Crystal; Space group; System; Theory; Remark; Result; expt.
RhPt2Ni2Al5; P4/mmm; -; PET-OMat-S (machine-learned potential); -; bulk modulus K 173 GPa; -
Hf2Zr7; P-62m; (10-10) face, 7.5 Å slab; r2SCAN+SOC; -; density of electronic states g(E) within roughly 0.2 eV on either side of the Fermi level 1.536 states/eV per atom; -
CdS; Pmmn; -; DFT-HSE06; -; calculated Eg 2.17 eV; CdS (greenockite, P63mc): band gap 2.4 eV
MgV5Ru6; Immm; -; MACE-MPA-0 (machine-learned potential); -; bulk modulus K 230 GPa; -
Mg4Ag5Bi; P4/mmm; -; PET-OMat-S (machine-learned potential); -; bulk modulus K 59 GPa; -
SrMg2Zn2O5; C2/m; -; DFT-r2SCAN; doubtful: the cell and its end members may not have kept one structure; E_mix (ref. SrMg4O5 and SrZn4O5, both C2/m) -23.67 meV/atom; -
RhPt3; P4/mmm; -; DFT-r2SCAN; -; enthalpy of formation -0.01 eV per atom; -
TaMoS2Se2; P3m1; P substituting for Se (site 1 of 4), 1 in 12; HSE06+D3(BJ); -; density of electronic states g(E) within roughly 0.4 eV on either side of the Fermi level 0.377 states/eV per atom; -
SrBi2HfS6; R3; -; DFT-HSE06; -; calculated Eg 2.33 eV; -
triclinic CaGe2O5; -; rhodium substituting for germanium (site 1 of 3), 1 out of 8; DFT-HSE06; doubtful: two programs disagree under PBEsol; substitution energy 3.06 eV; -
Ta3Al2C; P4_132; -; AM05; doubtful: it includes the strain energy of another functional's geometry; enthalpy of formation -0.48 eV per atom; -
Li4SiGeS6; Cm; -; DFT (LDA); -; E_mix (ref. Li2GeS3 and Li2SiS3, both Imm2) -0.878 meV/atom; -
MgNi6As3P; P-6m2; -; DFT-r2SCAN; -; "mass density 7.416 g/cm3; average distance from each atom to its closest neighbor 2.356 Å; unit-cell edge length a 6.812 Å; c-axis lattice parameter 3.522 Å; mean separation ⟨d⟩ between arsenic and its 6 closest neighbors 2.397 Å; mean separation ⟨d⟩ between phosphorus and its 6 closest neighbors 2.317 Å"; -
LiCN; Pnma; (110) face, 10.1 Å slab; PBEsol+D3; -; valence band maximum below the vacuum level 7.27 eV; -
MnP-type ZrTe; -; (110) face, 6.7 Å slab; v2-sregTM; doubtful: the cells may differ in a second way, such as a distortion that only some of them made, so their differences needn't come from the stated change; work function 3.77 eV; -
CoNi5; P2/m; -; PBEsol+DMFT; -; "highest long-lived on-site d-electron moment in the paramagnetic (PM) phase 1.365 Bohr magnetons; largest instantaneous d-shell moment m_inst 1.779 Bohr magnetons; quasiparticle mass renormalisation 2.670"; -
CaLaZnIn; F-43m; (110) face, 10.7 Å slab; r2SCAN+SOC; doubtful: it includes the strain energy of another functional's geometry; surface energy 0.80 J/m2; -
SnHf2MoS8; C2/m; neutral vacant hafnium site, supercell size: 24 atoms; DFT-r2SCAN; -; "mean outward displacement of first-shell atoms from the defect site 0.043 Å; maximum displacement of a host atom from its unrelaxed position 0.351 Å"; -
Pt4Sn3GeSe4; P1; -; DFT (LDA); doubtful: it includes the strain energy of another functional's geometry; enthalpy of formation -0.55 eV per atom; -
Sn3Si4Ge7; Imm2; Al substituting for Si (site 4 of 4), 1 in 8; PET-OMat-S (machine-learned potential); -; substitution energy 0.00 eV; -
Ag6Zn6Sn; C2/m; -; DFT-r2SCAN; doubtful: the cell's symmetry or starting geometry may have kept it from a lower structure; density of electronic states g(E) within roughly 0.4 eV on either side of the Fermi level 0.251 states/eV per atom; -
Ti5Si3; P6_3/mcm; tungsten substituting for silicon, 1 out of 12; DFT-r2SCAN; -; "unit-cell edge length a 7.471 Å; c-axis lattice parameter 5.136 Å; mean distance between the dopant and its 11 nearest neighbours 2.711 Å; volumetric strain based on volume per atom 1.171 %"; -
Pt4Ni3Sn; I4/mmm; -; SevenNet-0 (machine-learned potential); -; "single-crystal elastic constant C44 71.94 GPa; Poisson's ratio from the Hill-averaged bulk and shear moduli 0.377; longitudinal wave speed cL in a polycrystal 4.197 km s⁻¹; polycrystalline shear wave velocity 1.864 km s⁻¹; Debye temperature from elastic constants 256.2 K"; -
Ti2NbB4; Immm; (010) surface, 8.1 Å film; DFT (LDA); doubtful: it includes the strain energy of another functional's geometry; surface energy 4.27 J/m2; -